DFT results

Mo(CO)6 adsorbed on a full inhibitor layer of trimethoxy(phenyl)silane (bound by SiPh(OMe)3 + H* → SiC8H11O2* + CH4O; 2.1 per nm²) on amorphous SiO2 with 4.1 OH per nm² (1.45 nm² cell) was studied in r2SCAN+rVV10 (remark: one patch of a glass that a learned potential made; the slab has a lower form), where its d(C_mol···H_inh), shortest equals 2.74 angstrom, its precursor Mo height above the top non-hydrogen atom of the undisturbed layer equals 0.5 angstrom and its Bader net charge of the adsorbate equals -0.02 e.